| Formula | Space group | Case | Functional | Remark | Result | measured |
|---|---|---|---|---|---|---|
| Ti$_{2}$CoCu$_{2}$ | I4/mmm | - | r²SCAN | - | a-axis length 3.070 Å; lattice constant c 13.85 Å; calculated density 7.167 g/cm^3; mean NN distance 2.548 Å; Ti–neighbour distance averaged over the 14 closest atoms 2.752 Å | - |
| Zn$_{6}$S$_{5}$Se (10$\bar{1}$0) | P31m | slab thickness = 17.2 Å | r2SCAN+SOC | doubtful: it includes the strain energy of another functional's geometry | γ$_{surf}$ 0.48 J/m2 | - |
| Ag2Cu7Al3 | Imm2 | (010) surface, 5.5 Å film | PBEsol | - | E$_{vac}$ − E$_{F}$ 4.48 eV | - |
| Co$_{4}$Ni | I4/m | - | vdW-DF-C09 | - | density of states within about 0.2 eV of the Fermi energy 1.059 states/eV per atom; near-E$_{F}$ spin polarization -68.39 %; largest local magnetic moment (spin contribution) 1.572 μ_B | - |
| PdTl$_{2}$Br$_{2}$Cl$_{4}$ (100) | I4/mmm | slab thickness = 6.9 Å | HSE06 | - | ionization potential (IP) 7.70 eV | - |
| SrLaIr | P3m1 | neutral vacant iridium site (Va$_{Ir}$), 27 atoms per supercell, pure elements as reference | HSE06 | doubtful: it includes the strain energy of another functional's geometry | E$_{f}$ 0.67 eV | - |
| Cd3HgZnS5 | R3m | - | PBEsol+D3 | - | orientationally averaged effective hole mass (harmonic average) 0.272 m_e | - |
| Au | Fm-3m | - | HSE06 | - | computed bandgap 0.00 eV | band gap 0 eV (a metal, no gap) |
| Rb2SeBr4 | I4/mmm | S substituting for Br, 1 in 16 | PBEsol | - | computed gap between the highest occupied and lowest unoccupied levels 0.306 eV | - |
| zircon-type EuCrO$_{4}$ (100) | - | slab thickness = 10.9 Å | SevenNet-0 (machine-learned potential) | - | γ$_{surf}$ 0.28 J/m2 | - |
| Sn$_{2}$STe | Pmc2$_{1}$ | antimony incorporated on the tellurium sublattice (Sb$_{Te}$), 1 in every 8 substituted | HSE06 | - | computed gap between the highest occupied and lowest unoccupied levels 0.000 eV | - |
| Mg$_{2}$C$_{3}$ (dimagnesium tricarbide) | C2/m | silicon incorporated on the carbon sublattice (Si$_{C}$) (5-fold site), 1 in every 36 substituted | DD-r2SCANH | - | computed largest gap near E$_{F}$ 2.247 eV; computed gap between the highest occupied and lowest unoccupied levels 2.247 eV | - |
| Bi$_{2}$FeAlO$_{6}$ | R$\bar{3}$ | neutral antisite aluminum on the iron sublattice (Al$_{Fe}$), cell size N$_{atoms}$ = 40 | PBEsol | not the ground state | total magnetization of the cell 15 μ_B; largest local magnetic moment (spin contribution) 3.884 μ_B | - |
| HfZrNb2S8 | C2/m | - | vdW-DF | - | density of states within about 0.4 eV of the Fermi energy 0.373 states/eV per atom | - |
| TiCoNiGa | F-43m | (110) surface, 4.1 Å film | MACE-MPA-0 (machine-learned potential) | - | γ$_{surf}$ 1.69 J/m2 | - |
| BaIrAs$_{2}$ (001) | Cmcm | slab thickness = 11.3 Å | r²SCAN | - | γ$_{surf}$ 0.70 J/m2 | - |